Calculated properties

shorted FeCAP made of (001)-oriented Pca21 Hf₀.₅Zr₀.₅O₂ and (100)-oriented, oxygen-terminated IrO₂ electrodes, 8 cation planes thick, ordered alloy, rutile IrO2 strained to fit the film, abrupt single-domain model, polarization counted from cubic fluorite, with 1/2 O added and 1/2 H added for each outermost cation at its top interface, polarized toward the top interface by RPBE on r²SCAN+rVV10 geometries (remark: not checked against measurements; the reference film became distorted at an interface; includes any change in the interface's reconstruction) -> energy change from the stoichiometric interface relative to O₂ and H₂ at 0 K, uncorrected -1.35 eV per OH added